DFT results

compound	system	functional	remark	closest approach of the molecule's Cl to any surface W atom [Å]	closest approach of the molecule's Hf to any surface W atom [Å]	precursor Hf height relative to the top of the undisturbed layer (highest heavy atom) [Å]	q_Bader of the adsorbed molecule [e]
clean W(110)	HfCl4 adsorbed on a full inhibitor layer of dichlorodimethylsilane (bound by SiMe2Cl2 → SiC2H6* + 2 Cl*; 2.0 per nm²), less one molecule per cell,, surface cell area 1.48 nm²	r²SCAN+rVV10	the inhibitors move aside, over an unknown barrier	2.51	2.79	-1.2	-0.71